Computed values

According to rev-vdW-DF2, a (101̄0)-oriented hexagonal GaHf₂N surface (space group P6₃/mmc, hexagonal) (13.8 Å thin film) has a density of states within about 0.2 eV of the Fermi energy of 0.501 states/eV per atom.
According to MS-B86bl, a 2D sheet of trigonal Cr₂PdTe₆ (space group P3̄1m, trigonal) (1-layer slab) has a density of states within about 0.2 eV of the Fermi energy of 0.291 states/eV per atom, a spin polarization ratio near the Fermi energy of 27.54 % and a largest local magnetic moment (spin contribution) of 2.960 μ_B.
At the PBEsol level, tetragonal Ca₂InPd (space group P4/mmm, tetragonal) shows a density of states within about 0.2 eV of the Fermi energy of 0.483 states/eV per atom, a ⟨v_F⟩ of 6.519 10⁵ m/s, a G_H of 21.43 GPa, a Young's modulus (Voigt–Reuss–Hill average) of 56.00 GPa, an elastic modulus C11 of 75.35 GPa and an elastic modulus C12 of 30.54 GPa.
At the HISS level, rhombohedral Cu₄Pt₃ (space group R3m, rhombohedral) shows a density of states within about 0.2 eV of the Fermi energy of 0.296 states/eV per atom.
At the r²SCAN level, the (110) surface of RhNi4Al5 (space group P4/mmm) (4.1 Å film) shows a density of states within about 0.2 eV of the Fermi energy of 0.675 states/eV per atom.
According to PBEsol, the (110) surface of Au3Cu (space group Pmmm) (6.1 Å film) has a density of states within about 0.2 eV of the Fermi energy of 0.377 states/eV per atom.
According to optPBE-vdW, a slab model of the (112̄0) surface of CoIn₂NiSb₂ (t_film ≈ 9 Å, surface ∥ parent {110}_cubic, outermost Co → Au) has a density of states within about 0.2 eV of the Fermi energy of 0.358 states/eV per atom.
At the HSE06 level, a 2D sheet of monoclinic SbSnTe₃ (space group P2₁/m, monoclinic) (2-layer stack) shows a density of states within about 0.2 eV of the Fermi energy of 0.413 states/eV per atom.
According to r2SCAN+SOC, a (112̄0)-oriented trigonal La₃P₂S surface (space group P3̄m1, trigonal) (10.5 Å thin film) has a density of states within about 0.2 eV of the Fermi energy of 0.235 states/eV per atom.
At the PBEsol level, a slab model of the (101̄0) surface of FePt₂ (thickness ~15 Å, Os replacing the outermost Fe atoms) shows a density of states within about 0.2 eV of the Fermi energy of 0.938 states/eV per atom, a spin polarization ratio near the Fermi energy of -10.76 % and a largest local magnetic moment (spin contribution) of 3.145 μ_B.
According to r2SCAN+SOC, the (100) surface of Mg3ZnGa4 (space group Immm) (4.5 Å film) (remark: doubtful) has a density of states within about 0.2 eV of the Fermi energy of 0.484 states/eV per atom.
According to HSE06, a (0001)-oriented rhombohedral C₂Nb₃ surface (space group R3̄c, rhombohedral) (15.0 Å thin film) has a density of states within about 0.2 eV of the Fermi energy of 0.320 states/eV per atom.
According to r²SCAN, the (100) surface of YPt2Cu (space group I4/mmm) (4.1 Å film) has a density of states within about 0.2 eV of the Fermi energy of 0.481 states/eV per atom.
At the r2SCAN-L level, VNi2Ge (space group P21/m) shows a density of states within about 0.2 eV of the Fermi energy of 0.745 states/eV per atom.
At the PBEsol level, the (11-20) surface of TiMoC (space group R3m) (4.5 Å film) shows a density of states within about 0.2 eV of the Fermi energy of 1.173 states/eV per atom.
According to PBEsol, tetragonal HfMoZr (space group I4mm, tetragonal) has a density of states within about 0.2 eV of the Fermi energy of 1.520 states/eV per atom and a ⟨v_F⟩ of 3.012 10⁵ m/s.
At the r²SCAN level, the (110) surface of MoCu5 (space group P4/mmm) (3.6 Å film) shows a density of states within about 0.2 eV of the Fermi energy of 0.550 states/eV per atom.
At the r2SCAN+SOC level, hexagonal InMgZn (space group P6̄m2, hexagonal) shows a density of states within about 0.2 eV of the Fermi energy of 0.329 states/eV per atom and a ⟨v_F⟩ of 12.47 10⁵ m/s.
According to optB88-vdW, the (101) surface of Hf4CuGa (space group P4/mcc) (8.1 Å film) has a density of states within about 0.2 eV of the Fermi energy of 0.983 states/eV per atom.
According to WC, a (100)-oriented orthorhombic MoV₃ surface (space group Immm, orthorhombic) (9.0 Å thin film) has a density of states within about 0.2 eV of the Fermi energy of 1.473 states/eV per atom.
At the BEEF-vdW level, a (100)-oriented orthorhombic Ir₃W surface (space group Pmmn, orthorhombic) (8.7 Å thin film) shows a density of states within about 0.2 eV of the Fermi energy of 0.788 states/eV per atom.
According to r2SCAN+SOC, a (001)-oriented cubic GeTa surface (space group P2₁3, cubic) (12.7 Å thin film) has a density of states within about 0.2 eV of the Fermi energy of 0.384 states/eV per atom.
At the HSE06 level, a (110)-oriented tetragonal Al₂NbPt₃ surface (space group P4/mmm, tetragonal) (8.0 Å thin film) shows a density of states within about 0.2 eV of the Fermi energy of 0.461 states/eV per atom.
According to LDA, a slab model of the (100) surface of Ag₄PdSn (approximately 9 Å thick, indexed in the unit cell of the ordered structure) (remark: doubtful) has a density of states within about 0.2 eV of the Fermi energy of 0.237 states/eV per atom.
According to vdW-DF3-opt2, a (100)-oriented monoclinic CaGe₂Zn₃ surface (space group C2/m, monoclinic) (7.2 Å thin film) has a density of states within about 0.2 eV of the Fermi energy of 0.318 states/eV per atom.
According to r²SCAN, a slab model of the (010) surface of AgAu₅Sc₆ (t_film ≈ 7 Å, surface ∥ parent {110}_cubic, outermost Au → Pd) (remark: doubtful) has a density of states within about 0.2 eV of the Fermi energy of 0.585 states/eV per atom.
At the r2SCAN+rVV10+SOC level, Ir3Al4 (space group R-3m) shows a density of states within about 0.2 eV of the Fermi energy of 0.407 states/eV per atom.
At the HISS level, a slab model of the (101̄1) surface of Si₂Y (thickness ~8 Å, Ga replacing the outermost Si atoms) shows a density of states within about 0.2 eV of the Fermi energy of 0.330 states/eV per atom.
At the LDA level, a (110)-oriented monoclinic Hf₂Se₃ surface (space group P2₁/m, monoclinic) (12.7 Å thin film) shows a density of states within about 0.2 eV of the Fermi energy of 0.461 states/eV per atom.
According to r2SCAN+rVV10, tetragonal Co₃FeSc₄ (space group I4/mmm, tetragonal) has a density of states within about 0.2 eV of the Fermi energy of 0.386 states/eV per atom.
According to r2SCAN+SOC, a (110)-oriented orthorhombic Rh₃V₂ surface (space group Immm, orthorhombic) (6.5 Å thin film) has a density of states within about 0.2 eV of the Fermi energy of 0.855 states/eV per atom.
According to r2SCAN+SOC, a (100)-oriented tetragonal Au₄BaLa surface (space group I4̄m2, tetragonal) (6.3 Å thin film) (remark: doubtful) has a density of states within about 0.2 eV of the Fermi energy of 0.506 states/eV per atom.